According to HSE06 on r2SCAN+rVV10 geometries, an α-In2Se3-type monolayer of Ga2Se2Te (Se-Ga-Te-Ga-Se from the bottom) (relaxed from a polar start, fourfold metal below and sixfold above) (remark: not checked against measurements; the polar form is unstable; another form is lower than the polar one) has a VBM at Γ relative to the vacuum level above of -5.525 eV and a conduction band edge at Γ with respect to the vacuum level above the slab of -5.078 eV.

According to HSE06 on r2SCAN+rVV10 geometries, an antiparallel-stacked GaTe bilayer (GaSe structure) in AbbA/BaaB stacking (stacking notation starts at the bottom, capitals mark anions) (remark: not checked against measurements) has a valence band maximum with respect to the top-side vacuum level, at 0.12 of the Γ→K distance of -5.344 eV, a proportion of the valence-band-edge state localised in layer 1 from the bottom of 50 %, a proportion of the valence-band-edge state localised in layer 2 from the bottom of 50 %, a CBM energy at the M point referenced to the top-surface vacuum level of -3.760 eV, a projected weight of the lowest-energy conduction band state on layer 1 from the bottom of 50 % and a projected weight of the lowest-energy conduction band state on layer 2 from the bottom of 50 %.

At the LDA level, a parallel bilayer of GaSe-type AlS on GaS in AbbA BccB stacking (stacking sequence read from the bottom up, capital letters denote anions, lattice-matched by strain) (remark: not checked against measurements) shows an Ev vs. top-surface vacuum level of -6.118 eV and an energy of the conduction band bottom with the top-side vacuum level set to zero of -4.426 eV.

According to rev-vdW-DF2 with spin-orbit coupling, an antiparallel bilayer of H-WTe2 on ZrS2 in AbC AcA stacking (stacking sequence read from the bottom up, capital letters denote anions, lattice-matched by strain) (remark: not checked against measurements; rough, as the gap is nearly or fully closed) has a K-point valence band edge referenced to the upper vacuum level of -4.693 eV, a proportion of the valence-band-edge state localised in layer 1 from the bottom of 0.00 %, a proportion of the valence-band-edge state localised in layer 2 from the bottom of 100 %, a CBM energy at the M point referenced to the top-surface vacuum level of -4.937 eV, a projected weight of the lowest-energy conduction band state on layer 1 from the bottom of 98 % and a projected weight of the lowest-energy conduction band state on layer 2 from the bottom of 2 %.

At the rev-vdW-DF2 level, a bilayer of ZrSSe (Se-Zr-S from the bottom) on ZrSe2 in AbC BaC stacking (sites lettered from the bottom, anions in capitals, strained to a common lattice) (remark: not checked against measurements) shows an Ev vs. top-surface vacuum level of -5.718 eV and an energy of the conduction band bottom with the top-side vacuum level set to zero of -5.411 eV.

At the optB86b-vdW level, a bilayer of GaSe-type In2SeTe (Se-In-In-Te from the bottom) in AbbA CaaC stacking (stacking notation starts at the bottom, capitals mark anions) (remark: not checked against measurements) shows an Ev vs. top-surface vacuum level of -5.248 eV and an energy of the conduction band bottom with the top-side vacuum level set to zero of -4.462 eV.

According to rev-vdW-DF2, a 4-layer stack of GaS in AbbA CaaC BccB CbbC stacking (sites lettered from the bottom, anions in capitals) (remark: not checked against measurements) has an Ev vs. top-surface vacuum level of -5.911 eV and an energy of the conduction band bottom with the top-side vacuum level set to zero of -4.159 eV.

At the rev-vdW-DF2 with spin-orbit coupling level, a bilayer of GaSe-type GaInS2 (S-In-Ga-S from the bottom) on SnSe2 in AbC BaaB stacking (stacking sequence read from the bottom up, capital letters denote anions, lattice-matched by strain) (remark: not checked against measurements) shows a VBM at Γ relative to the vacuum level above of -5.714 eV, a proportion of the valence-band-edge state localised in layer 1 from the bottom of 100 %, a proportion of the valence-band-edge state localised in layer 2 from the bottom of 0.00 %, a CBM energy at the M point referenced to the top-surface vacuum level of -5.190 eV, a projected weight of the lowest-energy conduction band state on layer 1 from the bottom of 97 % and a projected weight of the lowest-energy conduction band state on layer 2 from the bottom of 3 %.

According to GGA-PBEsol, an NbOI2-type monolayer of HfOI2 (relaxed from a polar start) (remark: not checked against measurements; it has no polar well) has an Ev vs. top-surface vacuum level of -5.612 eV and an energy of the conduction band bottom with the top-side vacuum level set to zero of -4.479 eV.

At the GGA-PBEsol level, an SnS-type monolayer of PbGeTe2 (Ge and Te above, Pb and Te below) (relaxed from a polar start) (remark: not checked against measurements) shows an Ev vs. top-surface vacuum level of -4.689 eV and an energy of the conduction band bottom with the top-side vacuum level set to zero of -3.694 eV.

At the optB86b-vdW level, a bilayer of HfSSe (Se-Hf-S from the bottom) on HfS2 in AbC BaC stacking (sites lettered from the bottom, anions in capitals, strained to a common lattice) (remark: not checked against measurements) shows an Ev vs. top-surface vacuum level of -5.809 eV and an energy of the conduction band bottom with the top-side vacuum level set to zero of -5.344 eV.

According to r2SCAN+rVV10, the PtSSe-on-PtSe2 bilayer, AbC BcA stacked, with the PtSSe layer ordered Se-Pt-S upward (stacking sequence read from the bottom up, capital letters denote anions, lattice-matched by strain) (remark: not checked against measurements) has a valence band maximum with respect to the top-side vacuum level, at 0.24 of the Γ→K distance of -6.344 eV, a proportion of the valence-band-edge state localised in layer 1 from the bottom of 57 %, a proportion of the valence-band-edge state localised in layer 2 from the bottom of 43 %, a CBM at 0.75 of Γ→K vs. vacuum (top surface) of -5.224 eV, a projected weight of the lowest-energy conduction band state on layer 1 from the bottom of 68 % and a projected weight of the lowest-energy conduction band state on layer 2 from the bottom of 32 %.

At the HSE06 on r2SCAN+rVV10 geometries level, a bilayer of WSiGeN4 (N-Si-N-W-N-Ge-N from the bottom) on MoSi2N4 in AbBcBbA CaAbAaC stacking (stacking sequence read from the bottom up, capital letters denote anions, lattice-matched by strain) (remark: not checked against measurements) shows a VBM at Γ relative to the vacuum level above of -6.001 eV, a proportion of the valence-band-edge state localised in layer 1 from the bottom of 1 %, a proportion of the valence-band-edge state localised in layer 2 from the bottom of 99 %, a CBM at K vs. vacuum (top surface) of -4.328 eV, a projected weight of the lowest-energy conduction band state on layer 1 from the bottom of 100 % and a projected weight of the lowest-energy conduction band state on layer 2 from the bottom of 0.00 %.

According to optB86b-vdW, a bilayer of H-WSTe (S-W-Te from the bottom) on H-WSTe (Te-W-S from the bottom) in AbA CbC stacking (stacking notation starts at the bottom, capitals mark anions) (remark: not checked against measurements) has an Ev vs. top-surface vacuum level of -3.737 eV and an energy of the conduction band bottom with the top-side vacuum level set to zero of -3.302 eV.

At the optB86b-vdW level, a ZrSSe (Se-Zr-S from the bottom) on GaSe bilayer with the GaSe layer on AbbA and the ZrSSe layer on BaC sites (stacking sequence read from the bottom up, capital letters denote anions, lattice-matched by strain) (remark: not checked against measurements) shows an Ev vs. top-surface vacuum level of -5.863 eV and an energy of the conduction band bottom with the top-side vacuum level set to zero of -5.264 eV.

At the r2SCAN+rVV10 level, a bilayer of MoSiGeN4 (N-Ge-N-Mo-N-Si-N from the bottom) on MoSiGeN4 (N-Si-N-Mo-N-Ge-N from the bottom) in AbBcBbA BcCaCcB stacking (sites lettered from the bottom, anions in capitals) (remark: not checked against measurements) shows a VBM at Γ relative to the vacuum level above of -5.116 eV, a proportion of the valence-band-edge state localised in layer 1 from the bottom of 69 %, a proportion of the valence-band-edge state localised in layer 2 from the bottom of 31 %, a CBM at K vs. vacuum (top surface) of -3.806 eV, a projected weight of the lowest-energy conduction band state on layer 1 from the bottom of 0.00 % and a projected weight of the lowest-energy conduction band state on layer 2 from the bottom of 100 %.

According to optB86b-vdW, a bilayer heterojunction with a ZrSe2 top layer and a polar CuBiP2Se6 bottom layer ((√3×√3)R30° on (1×1), polar layer strained to fit, with ZrSe2 on its Cu-free face and its dipole pointing away from that face) (remark: not checked against measurements) has an Ev vs. top-surface vacuum level of -5.734 eV and an energy of the conduction band bottom with the top-side vacuum level set to zero of -5.298 eV.

According to r2SCAN+rVV10, an antiparallel GaSe-type AlS/PtS2 heterobilayer (AlS on top) in AbC/BaaB stacking (stacking sequence read from the bottom up, capital letters denote anions, lattice-matched by strain) (remark: not checked against measurements) has a valence band maximum with respect to the top-side vacuum level, at 0.27 of the Γ→K distance of -6.188 eV, a proportion of the valence-band-edge state localised in layer 1 from the bottom of 52 %, a proportion of the valence-band-edge state localised in layer 2 from the bottom of 48 %, a conduction band edge position Ec relative to the upper vacuum level, at 0.46 of the way from the zone center to M of -4.494 eV, a projected weight of the lowest-energy conduction band state on layer 1 from the bottom of 98 % and a projected weight of the lowest-energy conduction band state on layer 2 from the bottom of 2 %.

At the rev-vdW-DF2 level, a bilayer of α-In2Se3-type In2Te3 (fourfold side down) in AbBcA BcCaB stacking (stacking notation starts at the bottom, capitals mark anions) (remark: not checked against measurements; rough, as the gap is nearly or fully closed; a layer's own planes slip at some shifts, so it may keep its form only by symmetry) shows an Ev vs. top-surface vacuum level of -5.636 eV and an energy of the conduction band bottom with the top-side vacuum level set to zero of -5.619 eV.

At the rev-vdW-DF2 level, a 180°-twisted heterobilayer of MgCl2 atop SnS2 with the stacking sequence AbC BaC (stacking sequence read from the bottom up, capital letters denote anions, lattice-matched by strain) (remark: not checked against measurements) shows an Ev vs. top-surface vacuum level of -6.802 eV and an energy of the conduction band bottom with the top-side vacuum level set to zero of -5.339 eV.

At the rev-vdW-DF2 level, a bilayer of SnSSe (S-Sn-Se from the bottom) on SnSSe (Se-Sn-S from the bottom) in AcB AcB stacking (sites lettered from the bottom, anions in capitals) (remark: not checked against measurements) shows an Ev vs. top-surface vacuum level of -6.174 eV and an energy of the conduction band bottom with the top-side vacuum level set to zero of -5.385 eV.

At the rev-vdW-DF2 with spin-orbit coupling level, a bilayer of GaSe-type GaInTe2 (Te-Ga-In-Te from the bottom) in AbbA CaaC stacking (stacking notation starts at the bottom, capitals mark anions) (remark: not checked against measurements) shows a valence band maximum with respect to the top-side vacuum level, at 0.12 of the Γ→K distance of -5.105 eV, a proportion of the valence-band-edge state localised in layer 1 from the bottom of 42 %, a proportion of the valence-band-edge state localised in layer 2 from the bottom of 58 %, a conduction band edge at Γ with respect to the vacuum level above the slab of -4.432 eV, a projected weight of the lowest-energy conduction band state on layer 1 from the bottom of 52 % and a projected weight of the lowest-energy conduction band state on layer 2 from the bottom of 48 %.

At the HSE06 on r2SCAN+rVV10 geometries level, the SMoSe/SeMoS bilayer of Janus MoSSe in the AbA BcB configuration (1 GPa pressure applied perpendicular to the layers, first letter is the lowest site, anion sites in capitals) (remark: not checked against measurements) shows a VBM at Γ relative to the vacuum level above of -6.260 eV, a proportion of the valence-band-edge state localised in layer 1 from the bottom of 45 %, a proportion of the valence-band-edge state localised in layer 2 from the bottom of 55 %, a CBM at K vs. vacuum (top surface) of -4.467 eV, a projected weight of the lowest-energy conduction band state on layer 1 from the bottom of 100 % and a projected weight of the lowest-energy conduction band state on layer 2 from the bottom of 0.00 %.

According to r2SCAN+rVV10, a bilayer heterojunction with a PtSe2 top layer and a polar CuBiP2S6 bottom layer ((√3×√3)R30° on (1×1), polar layer strained to fit, with PtSe2 on its Cu-free face and its dipole pointing away from that face) (remark: not checked against measurements) has a valence band maximum relative to the vacuum above (at 0.27 of the way from Γ to M in the supercell's folded zone) of -5.962 eV, a proportion of the valence-band-edge state localised in layer 1 from the bottom of 3 %, a proportion of the valence-band-edge state localised in layer 2 from the bottom of 97 %, a conduction band minimum relative to the vacuum above (at 0.71 of the way from Γ to K in the supercell's folded zone) of -4.399 eV, a projected weight of the lowest-energy conduction band state on layer 1 from the bottom of 9 % and a projected weight of the lowest-energy conduction band state on layer 2 from the bottom of 91 %.